Simulation summary

Compound, Space group, Theory, Remark, Result
Br6NiRa2, P21/c, r2SCAN+U+rVV10, -, electric field gradient V_zz at Ra 9.36 ×10²¹ V/m²; EFG asymmetry parameter η at the Ra site 0.43; electric field gradient V_zz at Ni 0.27 ×10²¹ V/m²; EFG asymmetry parameter η at the Ni site 0.92; absolute value of eQV_zz/h at the nickel nucleus 1.06 MHz; highest nuclear quadrupole resonance frequency of nickel 0.600 MHz
CuLa2Mg4Pd, Amm2, r2SCAN meta-GGA, -, formation energy from the elements -0.36 eV atom⁻¹
AuGe3La2Ni4, P-4m2, r2SCAN meta-GGA, -, reflectance at a wavelength of 450 nm 42 %; reflectance at a wavelength of 550 nm 53 %; reflectance at a wavelength of 633 nm 58 %; reflectance at a wavelength of 650 nm 58 %
C10H7Cu3I2N2S, C2/m, r2SCAN+rVV10, -, elastic tensor component C44 11.2 GPa; elastic tensor component C55 1.7 GPa; elastic tensor component C66 7.3 GPa; elastic tensor component C15 0.4 GPa; elastic tensor component C25 -1.0 GPa; elastic tensor component C35 -1.9 GPa
AuGaMg2, P21/m, r2SCAN meta-GGA, "metallic, and in good metals electrons carry most of the heat", B/G 2.24; longitudinal wave speed c_L 3.88 km s⁻¹; S-wave velocity V_S 2.05 km s⁻¹; average sound velocity 2.30 km s⁻¹; Debye temperature (Θ_D) 258 K; minimum phonon thermal conductivity 0.63 W/(m·K)
BaGePt, Pnma, r2SCAN meta-GGA, -, total DOS at the Fermi energy calculated with SOC 0.25 per eV per atom
BiPSi, Cc, r2SCAN+rVV10, -, elastic tensor component C46 -16.5 GPa
C13H8Co2MoO7, P-1, r2SCAN+rVV10, -, average Bader volume of Co 10.1 Å³; average Bader volume of Mo 13.4 Å³; average Bader volume of H 6.1 Å³; average Bader volume of C 9.3 Å³; average Bader volume of O 18.1 Å³